First-principles data

1. trigonal W₂Mo₂TcN₃ [P3m1]: PBEsol, from the elastic constants v_L (polycrystal) 6.81 km/s, polycrystalline shear wave velocity v_s 3.70 km/s, Debye temperature θ_D calculated from elastic constants 547 K
2. monoclinic TlScZrS₆ [C2/m]: r2SCAN+rVV10, from the elastic constants v_L (polycrystal) 4.45 km/s, polycrystalline shear wave velocity v_s 2.48 km/s, Debye temperature θ_D calculated from elastic constants 290 K
3. orthorhombic UMoB₄ [Pbam]: r2SCAN, from the elastic constants v_L (polycrystal) 7.06 km/s, polycrystalline shear wave velocity v_s 4.48 km/s, Debye temperature θ_D calculated from elastic constants 666 K
4. trigonal TaNbN [P31m]: PBEsol, from the elastic constants v_L (polycrystal) 6.36 km/s, polycrystalline shear wave velocity v_s 3.52 km/s, Debye temperature θ_D calculated from elastic constants 492 K
5. ThCuSn [I41md]: PBE, from the elastic constants v_L (polycrystal) 3.99 km/s, polycrystalline shear wave velocity v_s 2.15 km/s, Debye temperature θ_D calculated from elastic constants 247 K
6. Cs2PbSnI6 [Fm-3m]: r2SCAN+rVV10, from the elastic constants v_L (polycrystal) 2.57 km/s, polycrystalline shear wave velocity v_s 1.40 km/s, Debye temperature θ_D calculated from elastic constants 121 K
7. ε-HfH2 [I4/mmm]: r2SCAN, from the elastic constants v_L (polycrystal) 4.01 km/s, polycrystalline shear wave velocity v_s 1.45 km/s, Debye temperature θ_D calculated from elastic constants 234 K
8. trigonal Ga₂SnTeSe₂ [P3m1]: r2SCAN+rVV10, from the elastic constants v_L (polycrystal) 2.86 km/s, polycrystalline shear wave velocity v_s 1.63 km/s, Debye temperature θ_D calculated from elastic constants 155 K
9. half-Heusler TaRhSn: r2SCAN, from the elastic constants v_L (polycrystal) 4.96 km/s, polycrystalline shear wave velocity v_s 2.58 km/s, Debye temperature θ_D calculated from elastic constants 320 K
10. TlSnSbSe3 [P63]: r2SCAN+rVV10, from the elastic constants v_L (polycrystal) 2.53 km/s, polycrystalline shear wave velocity v_s 1.25 km/s, Debye temperature θ_D calculated from elastic constants 133 K
11. monoclinic RbSn [C2/c]: r2SCAN, from the elastic constants v_L (polycrystal) 2.28 km/s, polycrystalline shear wave velocity v_s 1.25 km/s, Debye temperature θ_D calculated from elastic constants 116 K
12. hexagonal LiAlO₂ [P6₃mc]: r2SCAN, from the elastic constants v_L (polycrystal) 8.35 km/s, polycrystalline shear wave velocity v_s 4.31 km/s, Debye temperature θ_D calculated from elastic constants 592 K [expt.: LiAlO2 (phase not stated): Debye temperature = 676 K (calorimetric, low-temperature heat capacity)]
13. GdGaAl [P-6m2]: r2SCAN, from the elastic constants v_L (polycrystal) 4.72 km/s, polycrystalline shear wave velocity v_s 2.88 km/s, Debye temperature θ_D calculated from elastic constants 334 K
14. NiAs-type TiSb [P63/mmc]: PBE, from the elastic constants v_L (polycrystal) 4.87 km/s, polycrystalline shear wave velocity v_s 2.66 km/s, Debye temperature θ_D calculated from elastic constants 302 K
15. tetragonal MoBO₄ [I4₁/amd]: r2SCAN, from the elastic constants v_L (polycrystal) 9.06 km/s, polycrystalline shear wave velocity v_s 5.00 km/s, Debye temperature θ_D calculated from elastic constants 778 K
16. SrLaAlO4 [I4mm]: r2SCAN, from the elastic constants v_L (polycrystal) 6.88 km/s, polycrystalline shear wave velocity v_s 3.89 km/s, Debye temperature θ_D calculated from elastic constants 552 K
17. KPbBi [P63mc]: r2SCAN+rVV10, from the elastic constants v_L (polycrystal) 2.36 km/s, polycrystalline shear wave velocity v_s 1.33 km/s, Debye temperature θ_D calculated from elastic constants 129 K